MACE-MPA-0+D3(BJ) (machine-learned potential) gives Cs3AgAuI [I4/mmm, no. 139] a formation energy of -0.63 eV atom⁻¹.

DFT (PBEsol) gives KAgCdS2 [P2/c, no. 13] a formation energy of -0.66 eV atom⁻¹.

DFT (PBEsol) predicts that ordered ZnS0.25Se0.25Te0.5 [R3m, no. 160] has a formation energy of -0.51 eV atom⁻¹.

hybrid DFT (HSE06) predicts that magnesium sulfate (MgSO4) [I-4, no. 82] has a formation energy of -2.02 eV atom⁻¹. In the lab, MgSO4 (phase not stated) shows a formation enthalpy of -1278 kJ/mol (298 K).

DFT (PBEsol) predicts that zinc germanium nitride (ZnGeN2) [R-3m, no. 166] has a formation energy of 0.06 eV atom⁻¹.

r2SCAN+rVV10 gives MnSeF [P3m1, no. 156] a formation energy of -1.59 eV atom⁻¹.

PET-OMAD-S (machine-learned potential) gives MgAs2 [I4122, no. 98] a formation energy of -0.31 eV atom⁻¹.

DFT (PBEsol) gives NiCo5 [P2/m, no. 10] a formation energy of 0.01 eV atom⁻¹.